{"formula": "ordered In0.5Ga0.5S", "case": "two-dimensional structure, lattice fixed to that of InGaSe2", "xc": "PW91", "effective mass of electrons [mₑ]": 0.20}
{"formula": "ordered LiTa0.5Nb0.5O3", "sg": "R-3", "case": "at p = 2.5 GPa", "xc": "DFT-r2SCAN", "mh* (harmonic average over directions) [mₑ]": 1.790}
{"formula": "BiSb5Te6", "sg": "P3m1", "xc": "PET-OMAD-S+D3(BJ) (machine-learned potential)", "remark": "without LO-TO splitting", "highest-frequency Γ mode without LO–TO splitting [cm⁻¹]": 171}
{"formula": "ordered Mg0.5Cd0.5Te", "sg": "I-42d", "case": "uniaxial strain ∥ [001]: +1%", "xc": "DFT-PBEsol", "remark": "without LO-TO splitting", "highest-frequency Γ mode without LO–TO splitting [cm⁻¹]": 256}
{"formula": "NbMo", "sg": "R-3m", "xc": "DFT-PBE", "volume [Å³/atom]": 17.3}
{"formula": "YIn2", "sg": "P4/nmm", "xc": "SevenNet-0 (machine-learned potential)", "VRH shear modulus G [GPa]": 7.67, "isotropic Young's modulus in the Voigt–Reuss–Hill (VRH) scheme [GPa]": 21.91, "frequency of the highest optical mode at Γ in the computed cell [cm⁻¹]": 122.8, "Poisson's ratio (Hill)": 0.429}
{"formula": "CuMn2BiSe4", "sg": "Cm", "xc": "DFT-PBEsol", "largest atomic spin magnetic moment [μB]": 3.972}
{"formula": "CoNi4Si10", "sg": "R-3m", "case": "+1.5% [0001] uniaxial strain, lateral dimensions fixed", "xc": "GFN1-xTB (tight binding)", "E_strain [meV per atom]": 1.482, "uniaxial stress (+ tensile, − compressive) [GPa]": 1.770}
{"formula": "ThBi", "sg": "Pm-3m", "xc": "PBEsol+SOC", "volume [Å³/atom]": 29.2}
{"formula": "3C-SiC", "sg": "F-43m", "expt.": "band gap = 2.4 eV (beta)", "xc": "B3PW91", "calculated band gap [eV]": 2.94}
{"formula": "Ru2TiW", "sg": "P4/mmm", "case": "-3% biaxial strain parallel to (001)", "xc": "DFT-PBE", "volume [Å³/atom]": 14.4}
{"formula": "Pb2TiRuO6", "sg": "P4/mmm", "xc": "DFT (LDA)", "bulk modulus [GPa]": 215}
{"formula": "Cu10LaNa", "sg": "P6/mmm", "xc": "optB88-vdW", "remark": "doubtful: it includes the strain energy of another functional's geometry", "formation enthalpy [eV atom⁻¹]": -0.06}
{"formula": "CSi5", "sg": "P3m1", "xc": "DFT-PBE", "remark": "doubtful", "DOS near EF (about ±0.2 eV) [states/eV per atom]": 0.098}
{"formula": "GaO6Sc3", "sg": "R3", "xc": "DFT-PBEsol", "calculated direct gap Eg,dir [eV]": 4.386}
{"formula": "AgNO2", "sg": "Imm2", "case": "+2.4% [100] uniaxial strain, lateral dimensions fixed", "xc": "rev-vdW-DF2", "effective mass of electrons [mₑ]": 1.65}